Calculated properties

low-cristobalite SiO2 (101) facet terminated by single silanols at 4.9/nm², C atom (in a molecule with no bond to the surface; bonded to H, O and 2 C) of intact adsorbed iPrOH, adsorption density 0.61 nm⁻² by r2SCAN ΔSCF on r2SCAN+rVV10 geometries (remark: not checked against measurements) => core-level C 1s binding-energy shift (relative to C bonded to H, O and 2 C in gaseous iPrOH) 0.26 eV, initial-state part of the C 1s shift (relative to C bonded to H, O and 2 C in gaseous iPrOH) 0.96 eV, final-state (screening) part of the C 1s shift (relative to C bonded to H, O and 2 C in gaseous iPrOH) -0.70 eV
decomposition of chemisorbed or physisorbed SiClF to surface-bound SiCl and F on Ni/Si-terminated NiSi(111) by RPBE//rev-vdW-DF2 (remark: the surface itself rearranges) => activation barrier from the adsorbed reactant 0.59 eV
gaseous CoCl2(NH2), name: amidodichlorocobalt by r2SCAN-D4//ωB97X-D3(BJ) (remark: the triplet is spin-contaminated, so the true gap may differ much) => electronic energy of the triplet relative to the quintet 0.60 eV
am-Ga2O3, O atom (bonded to 3 Ga; 2.42 Å from the defect) (the higher in coupling of 2 such) at an O vacancy holding one H (charge -1; as H on metal; the missing O was bonded to 3 Ga; nearest metals Ga at 1.3 Å, Ga at 1.8 Å, Ga at 2.5 Å, Ga at 3.0 Å and Ga at 3.1 Å) by HSE06 on r2SCAN geometries (remark: such values missed their lab check; a learned potential made the glass; metals trap two of the electrons, and in HSE06 such forms are almost never as stable as charge +1) => quadrupole coupling C_Q of ¹⁷O 5.86 MHz
CO2 adsorbed on the amorphous InGaZnO4 surface carrying 6.9 OH per square nanometre, adsorbed as the whole molecule, 0.86 per square nanometre by r2SCAN+rVV10 (remark: one small patch, and a learned potential made the glass; the surface is metastable, as it has a lower form; at best metastable, as a reacted form is lower in r2SCAN+rVV10; a bond of the surface opens) => deformation energy of the surface 2.21 eV, deformation energy of the adsorbate 2.88 eV, interaction energy of the deformed adsorbate and surface -5.95 eV, nonlocal dispersion term of the adsorption energy -0.23 eV, zero-point energy change on adsorption 0.07 eV, highest harmonic wavenumber of the adsorbate 1718 cm-1
substitutional germanium (Ge_Ga) with additional hydrogen near the a-Al2O3/a-InGa3Zn2O8 heterointerface, distance from interface 1 into the amorphous InGa3Zn2O8: 2.1 Å by HISS (remark: one site in one model; the glass itself may hold the carrier; includes a wider rearrangement of the stack; the same calculation in HSE06 missed its lab check) => transition level above valence band of amorphous InGa3Zn2O8 (+2/0) 3.59 eV
TiIr (space group P4/mmm), r2SCAN structure by PBEsol + Boltzmann transport with a constant mean free path (remark: the same calculation in r2SCAN missed its lab check; the lattice has imaginary phonons at 295 K in one or more functionals; the mean Hall coefficient's sign depends on the scattering that is assumed) => ordinary weak-field Hall coefficient at 295 K (negative if electron-like) (field along a) 0.070 ×10⁻¹⁰ m³/C, ordinary weak-field Hall coefficient at 295 K (negative if electron-like) (field along c) -0.911 ×10⁻¹⁰ m³/C, ordinary weak-field Hall coefficient at 295 K (negative if electron-like) (averaged over directions) -0.257 ×10⁻¹⁰ m³/C
gas-phase ion-pair formation e⁻ + RuCpCl(CO) → RuCpCl⁻ + CO⁺ + e⁻ by PBE0-D3(BJ)//ωB97X-D3(BJ) (remark: not checked against measurements; a ground state's spin is unsure) => thermochemical threshold energy at 0 K 14.84 eV
clean Ru(0001), F atom (bonded to 3 Ru of the surface; one of 3 alike) of reacted SF6 (split into F3S (on Ru) and 3 × F (on Ru)), adsorption density 0.99 nm⁻² by RPBE ΔSCF on r2SCAN+rVV10 geometries (remark: not checked against measurements; other products may be lower) => core-level F 1s binding-energy shift (relative to F bonded to S in gaseous SF6, after adding the adsorbate-free surface's work function) -6.57 eV
polar orthorhombic (Pca21) ZrO2 with La on 6.25% of the cation sites, Al on 6.25% of the cation sites and compensating vacancies on 3.12% of the O sites, stress-free, one quasi-random Zr28La2Al2O62 cell by DFT-PBEsol (remark: the polar phase is strongly distorted; linear only in small fields) => mean static permittivity (at fixed strain) 35.6, static permittivity along the long axis a (at fixed strain) 23.3, static permittivity along b (at fixed strain) 32.5, static permittivity along the polar axis c (at fixed strain) 50.9
Si(100)-(2×1), with one OH and one H on each dimer, and every OH on the same side of the row, Ta atom (bonded to 5 Cl, and to O of the surface) of intact adsorbed TaCl5, coverage 0.85 per nm² by PBEsol ΔSCF on r2SCAN+rVV10 geometries (remark: not checked against measurements; less sure, as electrons probably drifted into a level that the hole pulls down; less sure for a transition metal in a compound) => core-level Ta 4f7/2 binding-energy shift (relative to Ta bonded to 5 Cl in gaseous TaCl5) -2.75 eV
gallium zinc oxide (amorphous, 1 Ga per 5 Zn), Zn atom (neighbours O at 1.92, 1.95 and 1.96 Å; nearest metal Zn at 2.53 Å; 2.18 Å from the defect) with the most spin in its sphere at an O vacancy (charge +1; the missing O was bonded to 5 Zn; nearest metals Zn at 2.2 Å, Zn at 2.2 Å, Zn at 2.3 Å, Zn at 2.4 Å and Zn at 2.7 Å) by DFT-r2SCAN (remark: not checked against measurements; a learned potential made the glass; it may ionize in a larger cell; the isotropic part lacks core polarization; this form is never the stable one in HSE06) => isotropic ⁶⁷Zn hyperfine coupling 231 MHz, principal ⁶⁷Zn hyperfine value (smallest in size) 220 MHz, principal ⁶⁷Zn hyperfine value (middle in size) 224 MHz, principal ⁶⁷Zn hyperfine value (largest in size) 249 MHz
H-adsorbed TiN(100) (θ = 22.4 H/nm², initially adsorbate-free surface), surface unit cell of 0.71 nm² by r2SCAN+rVV10 (remark: a rebuilt layer, which a real surface needn't reach) => mean Bader charge before the modification (lifted surface N bonded to 3 H of the added atoms) -1.78 e, mean Bader charge after the modification (lifted surface N bonded to 3 H of the added atoms) -1.19 e, mean length of the intact back bonds to Ti before the modification (lifted surface N bonded to 3 H of the added atoms) 2.117 Å, mean length of the intact back bonds to Ti after the modification (lifted surface N bonded to 3 H of the added atoms) 2.239 Å
NH2 adsorption complex on clean Al(111), adsorbed as the whole molecule, 0.91 per square nanometre by r2SCAN+rVV10 => deformation energy of the surface 0.25 eV, deformation energy of the adsorbate 0.02 eV, interaction energy of the deformed adsorbate and surface -3.38 eV, nonlocal dispersion term of the adsorption energy -0.11 eV, zero-point energy change on adsorption 0.19 eV, highest harmonic wavenumber of the adsorbate 3488 cm-1
isolated neutral In–La atom pair, lowest-energy electronic state found by scalar-relativistic r2SCAN => highest occupied orbital energy (2.4 Å apart) -3.36 eV, highest occupied orbital energy (2.6 Å apart) -3.25 eV, highest occupied orbital energy (2.8 Å apart) -3.20 eV
amorphous Si3N4 film surface with NH2 and NH site densities of 4.3 and 4.3 nm⁻², respectively, reaction N-H* + Hf(NMe2)4 → N-Hf(NMe2)3* + HNMe2 (Hf(NMe2)4 = tetrakis(dimethylamido)hafnium) at a full inhibitor layer of acetylacetone (enol) (bound by Hacac + NH2* → C5H7O2* + NH3; 3.4 per nm²), lateral cell area 1.16 nm², under 10 Pa of gas by transition-state theory on HSE06-D3(BJ)//r2SCAN+rVV10 (remark: not checked against measurements; from a constrained structure, not a true saddle; its edge-sharing tetrahedra may be unusually reactive; one patch of a glass that a learned potential made; the final products' energy is unknown; the slab has a lower form; with estimated vibrations) => log10 of the net rate per site in s⁻¹, ignoring competing reactions (150 °C) -67.3, log10 of the net rate per site in s⁻¹, ignoring competing reactions (250 °C) -55.7, log10 of the net rate per site in s⁻¹, ignoring competing reactions (350 °C) -47.9